Calculated properties

Pb5S4Se (space group R-3m) was studied in vdW-DF-cx (remark: doubtful: the gap is so narrow that the bands may be inverted), where its m_e* equals 0.12 m_e.
CaAu2GeS4 (space group I222) was studied in LAK, where its m_e* equals 0.34 m_e.
Al3B2P3As2 (space group R3m) was studied in HSEsol, where its m_e* equals 0.34 m_e.
Within PBEsol, Na2Li4PSb (space group Pmm2) is found to have a m_e* of 0.29 m_e.